Simulation summary

Formula  Space group  Case  Functional  Remark  Result  lab value
CdMn3Se2Te2  R3m  at 1.5 GPa  DFT (r2SCAN)  not the ground state  magnetic moment per atom 1.87 Bohr magnetons per atom  -
A15 V3Si  Pm-3n  +1.5% uniaxial strain along [111]  optB86b-vdW  -  electronic DOS in a window of about ±0.2 eV centered on the Fermi energy 1.523 states/eV per atom  -
CdHgZn2S4  I-42m, tetragonal  at the lattice parameters of MgHgZn2S4  hybrid DFT (HSE06)  -  calculated band gap 2.13 eV  -
SnSb2O6  C2/c  -  mBEEF  -  cell volume per atom 12.9 Å³/atom  -
CuCo5  Cmmm, orthorhombic  -  PET-OMat-S (machine-learned potential)  -  cell volume per atom 11.0 Å³/atom  -
MnFe8Pt  Cmmm, orthorhombic  -  DFT-PBEsol  -  electronic DOS in a window of about ±0.2 eV centered on the Fermi energy 0.912 states/eV per atom; electron spin polarization in an energy window around EF 33.85 %; largest local magnetic moment (spin contribution) 2.907 μB  -
BaCaAl4O8  Pm, monoclinic  biaxially strained by -2.25% in the (100) plane, cell otherwise fixed  DFT (r2SCAN)  -  calculated direct band gap 5.046 eV  -
NiPd5In4  C2/m  -  DFT-PBEsol  doubtful  electronic DOS in a window of about ±0.2 eV centered on the Fermi energy 0.419 states/eV per atom  -
Ta4Mo2C3  P3m1, trigonal  -  DFT-PBEsol  -  cell volume per atom 13.2 Å³/atom  -
Mg2Pt4AlGa3  C2/c, monoclinic  -  DFT (r2SCAN)  -  formation energy -0.79 eV atom⁻¹  -
Mn3Al  P63/mmc  -  DFT (LDA)  not the ground state; doubtful  cell volume per atom 10.8 Å³/atom  -
IrRh2Fe3Pt2  Fmmm  -  MGGAC  -  electronic DOS in a window of about ±0.2 eV centered on the Fermi energy 0.480 states/eV per atom; electron spin polarization in an energy window around EF 3.23 %; largest local magnetic moment (spin contribution) 3.271 μB  -
Pb2Sn2SeS3  Cmmm, orthorhombic  -  hybrid DFT (HSE06)  -  calculated band gap 0.00 eV  -
χ-WCo3  -  +2.4% biaxial strain parallel to (0001)  DFT-PBEsol  -  electronic DOS in a window of about ±0.2 eV centered on the Fermi energy 0.765 states/eV per atom; electron spin polarization in an energy window around EF -10.17 %; largest local magnetic moment (spin contribution) 0.315 μB; mean in-plane stress σ∥ (positive = tensile) 13.43 GPa  -
Nb2Re7  P-3m1, trigonal  -  DFT (r2SCAN)  -  formation energy 0.01 eV atom⁻¹  -
ZrTiN2  Cm, monoclinic  -  DFT-PBEsol  -  cell volume per atom 10.6 Å³/atom  -
MgPb2ZnS4  I-4, tetragonal  -  DFT-PBEsol  doubtful: the cell's symmetry or starting geometry may have kept it from a lower structure  cell volume per atom 26.5 Å³/atom  -
alpha-cristobalite SiO2  P41212  +4.5% shear strain between [001] and [110]  rSCAN  -  CBM effective mass 0.54 m0  SiO2 (amorphous): electron mass = 0.5 m_e (film, tunnelling effective mass, thermally grown thin oxide, Fowler-Nordheim tunnelling)
T-phase BFO  -  [110] axis strained uniaxially by +2.4%  PBEsol+DMFT  -  max. long-lived d moment (PM state) 4.667 μB; largest instantaneous d-shell magnetic moment 4.697 μB  -
PbAgAsS4  I-4, tetragonal  -  r²SCANh  -  calculated band gap 2.40 eV  -
Fe2Co  P-3m1  -1.2% biaxial strain in the (0001) plane  DFT (r2SCAN)  -  mean in-plane stress σ∥ (positive = tensile) -5.299 GPa  -
KCdFBrCl  Cm  -  PET-MAD-S 1.6 (machine-learned potential)  -  compression modulus 17 GPa  -
CaYSe2  R-3m, rhombohedral  +4.5% biaxial strain parallel to (0001)  WC  -  electronic DOS in a window of about ±0.2 eV centered on the Fermi energy 0.456 states/eV per atom; average Fermi velocity 5.328 10⁵ m/s  -
CoIr3Ge2  P-6m2, hexagonal  external pressure of 4 GPa  DFT (r2SCAN)  -  electronic DOS in a window of about ±0.2 eV centered on the Fermi energy 0.572 states/eV per atom  -